DFT results

Formula  Symmetry  Theory  Result  experimental value
PbAg2GeS4  Ama2  DFT-HSE06  computed smallest direct band-gap energy Eg,dir 2.34 eV  band gap 1.68 eV (orthorhombic)
Nb5Ge3B  P63/mcm  DFT-r2SCAN  shear modulus G 120 GPa; Young's modulus E 299 GPa  -